Simulation summary

EuGd₂Te₄ (#62) (temperature: 300) was studied in Boltzmann equation in r²SCAN, where its r2SCAN average phonon linewidth-to-frequency ratio at 300 K equals 2.3 % and its wave-like tunneling fraction of the lattice thermal conductivity at 300 K calculated with r2SCAN equals 19.77 %. SiNCl (#29) was studied in Boltzmann equation in r²SCAN+rVV10, where its r2SCAN average phonon linewidth-to-frequency ratio at 300 K equals 0.8 %.